DFT results

* N_O with added H near the a-SiO2/a-InGaZnO4 interface, distance from interface 1 into the amorphous SiO2: 1.3 Å: HISS (remark: one site in one model; not checked against measurements) H binding energy at fixed charge state q = 0 (free-atom reference, positive = bound) 5.09 eV, hydrogen binding energy (positive when bound, relative to the free atom) for a midgap Fermi level in amorphous InGaZnO4 5.09 eV, binding energy with respect to atomic H (positive = exothermic binding) at EF = EC of amorphous InGaZnO4 4.01 eV
* C on Ga's site with added H near the interface of Al2O3 on cation-terminated In0.5Ga0.5As(001), 2.9 Å into the In0.5Ga0.5As from interface 1, the upper cation-terminated (001) face of In0.5Ga0.5As against Al2O3: r²SCAN (remark: one site in one model; the defect moves or rebonds away from this site; not checked against measurements) H binding energy at fixed charge state q = +2 (free-atom reference, positive = bound) 3.47 eV